Calculated properties

Compound	Space group	Theory	Result
c-boron arsenide	-	r²SCAN+D4	static dielectric constant 9.3
potassium triborate	P2₁/c, no. 14	PBE	theoretical band gap 5.21 eV
Ru2VSi	Fm-3m	AM05	formation energy per atom -0.61 eV atom⁻¹
Magnéli phase tetratitanium heptoxide	-	rVV10	Ti spin moment 0.27 Bohr magnetons